Simulation summary

formula  symmetry  method  formation enthalpy [eV per atom]
orthorhombic La-Ni-Cu-Ga compound LaNiCuGa₅  Imm2, orthorhombic  DFT (r2SCAN)  -0.5
orthorhombic Pt-Au-Zn compound PtAu₁₄Zn  Amm2, orthorhombic  DFT (r2SCAN)  0.0
monoclinic Rb₂Mn₂USe₆ (rubidium manganese uranium selenide)  C2/m, monoclinic  r2SCAN+rVV10  -1.2
hexagonal LiMn₆P₄ (lithium manganese phosphide)  P-6m2, hexagonal  DFT (r2SCAN)  -0.6
Sb2Se  Cmm2  r2SCAN+rVV10  -0.1
cubic Cr-Ru-Ir-Al compound CrRuIrAl  F-43m, cubic  DFT (r2SCAN)  -0.6
cubic Na-Yb-Sn compound Na₁₀YbSn₁₂  I-43m, cubic  DFT (r2SCAN)  -0.3
orthorhombic Mn-Au-Ga compound MnAu₁₄Ga  Amm2, orthorhombic  DFT (r2SCAN)  -0.1